{"formula": "B at the Mo(110)/TaN(0001) coincidence interface with N-terminated WC-type TaN", "case": "one solute atom per 1.05 nm², matched at 15:14 surface cells, rotated by 0.4°, TaN strained by 1.4% and -0.7%", "xc": "GGA-PBEsol", "remark": "not checked against measurements; an idealized interface, with no sites tried inside the TaN", "segregation energy at the most stable site, relative to an interstitial site in bulk Mo (negative = favorable segregation) [eV]": -1.89}
{"formula": "C at the bcc Mo Σ9 (221)[1-10] symmetric tilt GB", "case": "substituting for Mo 2.1 Å from the boundary plane, one solute atom per 0.89 nm²", "xc": "r²SCAN", "remark": "this method missed its lab check", "segregation energy with respect to the interstitial solute in bulk Mo (negative if bound) [eV]": -1.13}
{"formula": "interfacial H in the Mo(110)/SiO2(0001) coincidence interface (crystalline SiO2, α-quartz structure, O-terminated)", "case": "substituting for Mo 1.4 Å from the interface plane, one solute atom per 1.19 nm², matched at 17:6 surface cells, rotated by 4.7°, SiO2 strained by -0.9% and -4.3%", "xc": "r²SCAN", "remark": "not checked against measurements; an idealized interface, with no sites tried inside the SiO2; the partner has distorted; the solute relaxes over 1 Å off that site", "segregation energy with respect to the interstitial solute in bulk Mo (negative if bound) [eV]": -0.43}
{"formula": "N segregated to the coincidence interface between Mo(110) and body-centered cubic Ta(110)", "case": "most stable interstitial site, one solute atom per 0.63 nm², matched at 9:8 surface cells, rotated by 19.5°, Ta strained by 1.1% and 1.1%", "xc": "r²SCAN", "remark": "not checked against measurements; an idealized interface, with no sites tried inside the Ta; an atom of the conductor has entered the other material", "segregation energy with respect to the interstitial solute in bulk Mo (negative if bound) [eV]": -2.20}
{"formula": "O at the Mo/α-Al2O3 coincidence phase boundary, (110) plane of Mo against the Al-terminated (0001) plane of α-Al2O3", "case": "one solute atom per 0.77 nm², matched at 11:4 surface cells, rotated by 7.1°, Al2O3 strained by 2.4% and -3.9%", "xc": "r²SCAN", "remark": "not checked against measurements; an idealized interface, with no sites tried inside the Al2O3; the cell's two interfaces act on each other across the thin layer", "segregation energy at the most stable site, relative to an interstitial site in bulk Mo (negative = favorable segregation) [eV]": -4.06}
{"formula": "N at the coincidence interface of Mo(110) with β-Si3N4(0001)", "case": "one solute atom per 1.05 nm², matched at 15:2 surface cells, rotated by 19.5°, Si3N4 strained by 3.6% and 1.5%", "xc": "GGA-PBEsol", "remark": "not checked against measurements; an idealized interface, with no sites tried inside the Si3N4", "segregation energy at the most stable site, relative to an interstitial site in bulk Mo (negative = favorable segregation) [eV]": -1.92}
{"formula": "interfacial O at coincident Mo(110)/TiN(001)", "case": "most stable interstitial site, one solute atom per 0.84 nm², matched at 12:10 surface cells, rotated by 26.2°, TiN strained by -1.9% and -4.1%", "xc": "r²SCAN", "remark": "not checked against measurements; an idealized interface, with no sites tried inside the TiN", "segregation energy with respect to the interstitial solute in bulk Mo (negative if bound) [eV]": -2.72}
{"formula": "B-segregated Mo(110)/wz-AlN(000-1) coincidence interface, N-terminated", "case": "substituting on the most open Mo site, one solute atom per 0.84 nm², matched at 6:5 surface cells, rotated by 19.5°, AlN strained by 1.4% and -0.6%", "xc": "r²SCAN", "remark": "not checked against measurements; an idealized interface, with no sites tried inside the AlN", "segregation energy with respect to the interstitial solute in bulk Mo (negative if bound) [eV]": 0.25}